r²SCAN predicts that Cd₂Ag₂Ba₃As₄ (P3̄m1) (remark: doubtful: the gap is so narrow that the bands may be crossed or inverted) has a calculated min. direct gap of 0.057 eV. HSE predicts that LuSi₂NbO₈ (I4̄) (with the lattice vectors of ScSi₂NbO₈) has a calculated min. direct gap of 4.451 eV.